| Crystal | Symmetry | System | Method | Remark | Surface energy γ [J m⁻²] |
|---|---|---|---|---|---|
| Sr$_2$Ru$_3$O$_8$ | C2/m | (110) slab, 5.4 Å thick film | r2SCAN | - | 0.94 |
| IrO2 | P42/mnm | (100) surface, 4.5 Å film | r2SCAN | doubtful: it includes the strain energy of another functional's geometry | 2.18 |
| BaSF | C2/m | (100) surface, 11.7 Å film | r2SCAN | - | 0.70 |
| W$_4$Pt$_5$Cu | P4/mmm | (101) slab, 10.8 Å thick film | r2SCAN+SOC | doubtful: it includes the strain energy of another functional's geometry | 2.69 |
| SrCu$_3$Ge$_2$ | C2/m | (100) slab, 7.1 Å thick film | BEEF-vdW | doubtful: it includes the strain energy of another functional's geometry | 0.95 |
| ordered Zr$_{0.5}$Ti$_{0.5}$Pd | P4/mmm | (110) slab, 6.5 Å thick film | HSE06 | doubtful: it includes the strain energy of another functional's geometry | 1.57 |
| Ti$_4$GaSn | P$\bar{6}$m2 | (11$\bar{2}$0) slab, 4.6 Å thick film | r2SCAN | - | 1.59 |
| Ca$_3$Ni$_2$Ga$_3$ | C2/m | (010) slab, 6.1 Å thick film | MACE-MPA-0 (machine-learned potential) | - | 1.00 |
| Ni$_4$Zn$_3$Ge | I4/mmm | (100) slab, 9.6 Å thick film | LDA | doubtful: it includes the strain energy of another functional's geometry | 2.23 |
| hexagonal barium bromide | P$\bar{6}$2m | (10$\bar{1}$0) slab, 21.9 Å thick film | PBEsol | - | 0.24 |
| AcTlSe2 | R-3m | (11-20) surface, 9.0 Å film | r2SCAN+SOC | doubtful: it includes the strain energy of another functional's geometry | 0.57 |
| CrPdP | P$\bar{6}$2m | (10$\bar{1}$0) slab, 21.9 Å thick film | HSE06 | doubtful: it includes the strain energy of another functional's geometry | 1.29 |